Formula, Space group, Case, Method, Remark, Result
CuHg2Mg2S8Zn3, Pm, -, PBEsol+DMFT, -, largest lasting moment of a d shell in the paramagnet 0.064 μB; largest instantaneous moment of a d shell 0.409 μB; mass enhancement of the quasiparticles 1.022
Ba2CrNbO6, Fm-3m, -, PBEsol, not the ground state, energy of formation -2.9 eV/atom
Al5TaTi4, P4/mmm, "biaxial ε_∥ = +1.6%, (001) plane", HSE06, -, density of states within about 0.2 eV of the Fermi level 0.469 states/eV per atom
ordered K2Cd0.5Zn0.5Sn, C2/m, -, LDA, doubtful: the gap is so narrow that the bands may be crossed or inverted, computed smallest direct gap 0.372 eV
Lu2Br5, P21/m, -, rVV10, "doubtful: the average over energy may be far from the value at the Fermi level itself, and can even change the other way", density of states within about 0.4 eV of the Fermi level 0.367 states/eV per atom
Cr3Ni2, P4/mmm, -, PBEsol, doubtful, density 8.004 g/cm³; mean distance to the nearest neighbour 2.442 Å; lattice constant a 2.876 Å; lattice constant c 13.71 Å; mean distance from the Cr site to its first shell of neighbours 2.606 Å
MgAg2GeSe4, Ama2, -, HSE06, -, median energy of the optical transitions 5.897 eV; energy relative to the I-4 order 13.15 meV/atom
CoGa2O6, Pnnm, -, PET-OMat-S (machine-learned potential), -, volume 11 Å³/atom
Se3Te3TiZr2, P3m1, P = 3 GPa, r²SCAN+D3(BJ), -, computed band gap 0.0 eV
BeHg3TeS3, Amm2, -, HSE06, -, computed smallest direct gap 0.868 eV; median energy of the optical transitions 5.260 eV
FeNiPd6, P4/mmm, -, PBEsol+SOC, -, net moment 0.7 μB/atom
Cs2CdTe2, Ibam, -, PBEsol, doubtful, hole mass (harmonic mean over directions) 1.126 m_e
HfFeBC, P4/nmm, -, HSE06, not the ground state; doubtful: it includes the strain energy of another functional's geometry, energy of formation -0.5 eV/atom
In3Al3As2Sb4, P3m1, on the lattice of Ga3Al3As2Sb4, r2SCAN, -, elastic constant C33 150.9 GPa; elastic constant C44 21.01 GPa; Poisson's ratio (Hill average) 0.350; longitudinal speed of sound in a polycrystal 4.690 km/s; transverse speed of sound in a polycrystal 2.250 km/s; elastic Debye temperature 250.4 K
TiCrAlC, P-3m1, -, PET-OMat-S (machine-learned potential), -, lowest optical phonon at the zone centre (negative if imaginary) 97.81 cm⁻¹
CsPbCO3H, P-6m2, P = 1.5 GPa, LDA, -, computed band gap 0.6 eV